First-principles data

SiGa [F4̄3m, No. 216] / DFT (PBEsol) / mean density of states in a window of roughly ±0.2 eV centred on EF 0.576 states/eV per atom / average Fermi velocity 7.724 10⁵ m/s / C11 61.17 GPa / C12 66.54 GPa / C44 -1.25 GPa
hexagonal close-packed Ti, +5.4% shear strain between [0001] and [1-100] / DFT (r2SCAN) / mean density of states in a window of roughly ±0.2 eV centred on EF 0.946 states/eV per atom / average Fermi velocity 3.010 10⁵ m/s / total energy per atom referenced to zero strain 8.618 meV per atom / shear component of the stress tensor 2.850 GPa
cubic AlF₃ / DFT (PBE) / static k value 4.9; vs measured: AlF3 (R-3c): static permittivity 6
InAgO [P4/mmm] / DFT (PBE) / D_calc 7.300 g cm⁻³ / average nearest-neighbor distance 2.305 Å / unit-cell edge length a 3.495 Å / lattice constant c 4.445 Å / average Ag-site bond length (4 nearest neighbors) 2.471 Å
HfCl₄ [P2/c, No. 13], -0.75% biaxial strain in the (001) plane / PBE+D3(BJ) / total energy per atom referenced to zero strain 0.422 meV per atom / direction-averaged in-plane stress σip (positive for tension) -0.173 GPa
L12 YAl3 [Pm-3m] / MACE-MPA-0 (machine-learned potential) / mean atomic volume 19.4 Å³/atom
SrSnPb₂ [P4/mmm, No. 123], at 1 GPa / DFT (PBE) (remark: doubtful) / mean density of states in a window of roughly ±0.2 eV centred on EF 0.408 states/eV per atom / average Fermi velocity 4.720 10⁵ m/s
SrPbZrSnO₆ [Pm, No. 6], on the lattice of SrPbZrTiO6 / DFT (PBE) (remark: doubtful) / hole conductivity effective mass (directional harmonic mean) 1.652 m₀
beta-Ge3N4 [P63/m] / DFT (PBEsol) / lowest zone-center optical phonon frequency (negative if imaginary) 105.0 cm⁻¹ / mean clamped-ion dielectric constant 5.186
AuGaSe₂ [P3̄m1, No. 164] / DFT (PBEsol) / ΔEf -0.13 eV/atom
Ni₂₀B₆Sn₃ [Fm3̄m, No. 225], +3% uniaxial strain along [111], other dimensions held / DFT (r2SCAN) / average nearest-neighbor distance 2.151 Å / minimum first-shell coordination distance d_min of Ni 2.075 Å / maximum first-shell Ni–neighbour separation r_max 2.165 Å
AgWO3 [Pm-3m] / r²SCAN+D3(BJ) / ΔEf -1.62 eV/atom
ordered Sn₀.₂Si₀.₃Ge₀.₅ [I4̄m2, No. 119], -2.4% biaxial strain in the (001) plane / vdW-DF / direction-averaged in-plane stress σip (positive for tension) -2.682 GPa
Ga₂B₂N₃As [P6̄m2, No. 187], on the lattice of Al2B2N3As / rev-vdW-DF2 / hole conductivity effective mass (directional harmonic mean) 0.173 m₀
Cd₈SSeTe₆ [Pmm2, No. 25], +1% biaxial strain in the (100) plane / HSE06@PBE / computed Eg (direct) 1.048 eV
AlB2-type CrB₂, at 8 GPa / DFT (PBE) / dilatation ΔV/V -3.195 %
NiCuAl₂ [P4/mmm, No. 123] / MACE-MPA-0 (machine-learned potential) / arithmetic mean of the Voigt and Reuss shear moduli 50.84 GPa / polycrystalline Young's modulus (Hill) 136.8 GPa / C11 182.0 GPa / C12 128.6 GPa / C13 136.2 GPa / C33 162.5 GPa
PtMn [P4/mmm, No. 123] / DFT (r2SCAN) / mean density of states in a window of roughly ±0.4 eV centred on EF 0.334 states/eV per atom / largest atomic spin magnetic moment 4.030 μ_B; vs measured: ordered moment 4.3 μB (for Mn, atomically ordered)
SnGeSi₂O₈ [Cmm2, No. 35], -3% biaxial strain in the (001) plane / DFT (PBEsol) / hole conductivity effective mass (directional harmonic mean) 1.304 m₀ / total energy per atom referenced to zero strain 23.96 meV per atom / direction-averaged in-plane stress σip (positive for tension) -14.41 GPa
Cs₂Cu₂Cl₃Br₃ [Cm, No. 8] / SevenNet-0+D3(BJ) (machine-learned potential) / lowest zone-center optical phonon frequency (negative if imaginary) 28.00 cm⁻¹
GdAu₄B [P6/mmm, No. 191] / PBE+U / net spin moment 1.26 Bohr magnetons per atom
ordered Cd₀.₂Hg₀.₈Te [I4̄m2, No. 119] / DFT (PBE) / C44 18.58 GPa / Poisson's ratio (Hill) 0.332 / vL (polycrystal) 2.710 km/s / transverse acoustic velocity vT in polycrystalline form 1.358 km/s / Debye temperature derived from elastic moduli 136.4 K
Ru₅Ir [P6̄m2, No. 187] / SevenNet-0 (machine-learned potential) / mean atomic volume 14.1 Å³/atom
Ti₂CN [P4/mmm, No. 123] / DFT (PBEsol) / mean atomic volume 9.6 Å³/atom